| Compound | Symmetry | System | Functional | Remark | Result |
|---|---|---|---|---|---|
| Ir2YO6 | P-31m | (11-20) slab, 7.8 Å film | MS-B86bl | not the ground state; doubtful: the cells may differ in a second way, such as a distortion that only some of them made, so their differences needn't come from the stated change | largest local magnetic moment (spin contribution) 0.365 μB |
| FeTa2S6 | C2/m | - | SCAN+rVV10 | - | N(E) within ~0.2 eV of E_F 0.150 states/eV per atom; DOS spin polarization near E_F -23.77 %; largest local magnetic moment (spin contribution) 2.362 μB |
| ordered AlP0.6Sb0.4 | Imm2 | (100) slab, 4.1 Å film | r2SCAN+rVV10 | - | conduction band minimum below the vacuum level 3.7 eV |
| Zn2BeMgO4 | I-42m | (100) slab, 6.6 Å film | DFT (r2SCAN) | - | conduction band minimum below the vacuum level 5.5 eV |